DFT-r2SCAN predicts that Zr2Rh5As [Pbam] has a colour CIELAB (L*) of 79, a colour CIELAB (a*) of -1, a colour CIELAB (b*) of 2 and a colour CIELAB (C*) of 2. DFT-r2SCAN predicts that Hf7Sb2As2 [Imm2] has a colour CIELAB (L*) of 75, a colour CIELAB (a*) of 2, a colour CIELAB (b*) of 3 and a colour CIELAB (C*) of 4.